DFT results

| crystal | system | theory | remark | mean bridging-anion bond angle between neighbouring octahedra [deg] | maximum lattice angle deviation from 90° [deg] |
|---|---|---|---|---|---|
| perovskite CaTiO3 with 1 Ca replaced by Na and 1 Ti by Nb in a supercell of 8 formula units | single quasirandom supercell with P1 symmetry at zero stress, pseudocubic axes a, b, c from shortest to longest | DFT-PBEsol | not checked against measurements; the perovskite cell's tilts and polarity may come from its cation order | 153.7 | 1.1 |